Calculated properties

reaction Ru(dmpd)2* + H* → Ru(dmpd)* + Hdmpd* on Ru(10-15), Hdmpd: 2,4-dimethyl-1,3-pentadiene, dmpd: 2,4-dimethylpentadienyl / RPBE//rev-vdW-DF2 (remark: only an estimate, as no saddle converged) / E_TS − E_IS, with the reactants adsorbed separately as the initial state 1.49 eV
interstitial B at the coincidence interface of Al-terminated θ-CuAl2(001) with O-terminated α-quartz SiO2(0001), A = 1.08 nm² per solute, coincidence lattice of 3:5 surface meshes, azimuthal rotation 15°, SiO2 strained by 3.5% and -0.4% / DFT (PBEsol) (remark: not checked against measurements; an idealized interface, with no sites tried inside the SiO2; the partner has distorted) / most negative segregation energy from an interstitial site in bulk CuAl2 (negative if segregation is favoured) -0.74 eV
bare (110) face of RuAl, O atom (bonded to S, and to Ru of the surface) of intact adsorbed SOCl2, surface concentration Γ = 1.00 nm⁻² / RPBE ΔSCF on r2SCAN+rVV10 geometries (remark: not checked against measurements; partly dissociated, with a bond stretched by over 18%; at best metastable, as a reacted form is lower) / O 1s core-level shift (CLS) from O bound to S in gas-phase SOCl2 after conversion to the vacuum scale by adding the adsorbate-free surface's work function -3.57 eV
aqueous [Fe(C3H5NO2S)(H2O)3]⁺, octahedral, sextet, ligand bound by 1 amine N, 1 carboxyl O and 1 thiol S; ligand, in any protonation state: L-cysteinate / ωB97M-V/SMD//B3LYP-D4 with 12 explicit outer waters (remark: a ligand is largely a radical, so the oxidation state is only formal) / total charge on the outer waters from IAO population analysis 0.28 e
O-site Cl dopant in a-InGaZnO4, O site with Ga–O = 1.92 Å and Zn–O = 1.94, 1.99, 2.06 Å before defect formation / r2SCAN meta-GGA (remark: a learned potential made the glass; not checked against measurements; one site in one model) / reaction energy ΔE for V_O (charge 0) + ½Cl2 → filled site (charge +1) with E_F at the conduction band minimum (negative if favourable) -2.75 eV / reaction energy ΔE for V_O (charge +2) + ½Cl2 → filled site (charge +1) with E_F at the conduction band minimum (negative if favourable) -2.88 eV
amorphous Al2O3 surface bearing 7.2 OH groups per nm², reaction O-H* + MoO2Cl2 → O-MoO2Cl* + HCl at a full inhibitor layer of dichlorodimethylsilane (bound by SiMe2Cl2 + H* → SiC2H6Cl* + HCl; 3.6 per nm²), 1.11 nm² supercell / HSE06-D3(BJ)//r2SCAN+rVV10 (remark: not checked against measurements; one patch of a glass that a learned potential made; the slab has a lower form) / apparent barrier (transition state vs. separated reactants) 1.97 eV / surface reaction barrier starting from the adsorbed state 2.51 eV / ΔE_rxn (separated reactants → adsorbed products) 1.68 eV / overall energy change of reaction from isolated reactants to isolated products 0.72 eV
gas-phase dissociative electron attachment e⁻ + SnH2(NMe2)2 → SnH(NMe2)2 + H⁻ / ωB97M-V//ωB97X-D3(BJ) (remark: not checked against measurements) / minimum energy thermochemically required for the reaction at 0 K 2.22 eV
unsupported (01-12) slab of corundum-type α-Ga2O3 (space group R-3c) containing 8 cation layers, indices for (a, b, c) = (5.0, 5.0, 13.4) Å, 3 H2O(ads) per 27 Å² on each side / r2SCAN on r2SCAN+rVV10 geometries (remark: not checked against measurements; some molecules are loosely bound and turn easily; sensitive to the arrangement of H) / abs(E_vac(top face) − E_vac(bottom face)) 0.01 eV